First-principles data

Compound; Symmetry; Method; Remark; Effective mass of electrons [mₑ]
monoclinic Pb2BiNbO6; C2/m, No. 12; r2SCAN meta-GGA; doubtful; 0.47
trigonal AlPSiS; P3m1, No. 156; r2SCAN+rVV10; -; 0.52
cubic CsRbO; F-43m, No. 216; HSE06 hybrid DFT; -; 0.36
Cs2MgBr4; I4/mmm; DFT (PBEsol); -; 0.36
Pb3ZnSe4; I-42m; WC; doubtful; 0.55
Pb2Zn2S3Te; P3m1; DFT (PBEsol); doubtful: the gap is so narrow that the bands may be inverted; 0.43
wurtz-stannite AgCd2GaSe4; Pmn21; SG4; -; 0.06
cubic CaMgGe; F-43m, No. 216; DFT (PBEsol); -; 0.33
orthorhombic CaZnHf2O6; Imm2, No. 44; r2SCAN meta-GGA; -; 0.47
K2TlInBr4; P2/m; mTASK; doubtful; 0.76
tetragonal LaAuO; P4/nmm, No. 129; r2SCAN+D4; -; 0.32
rhombohedral Na2BaSnCl6; R3, No. 146; TASK; -; 2.39
rhombohedral CdZn4S3Se2; R3m, No. 160; r2SCAN+D3(BJ)-ATM; -; 0.16
rhombohedral HgZn4S2Se3; R3m, No. 160; r2SCAN meta-GGA; -; 0.13
InB5P6; R3; DFT (PBEsol); -; 0.33
orthorhombic ordered Ga0.4Al0.6N; Imm2, No. 44; PBEsol+D3; doubtful; 0.25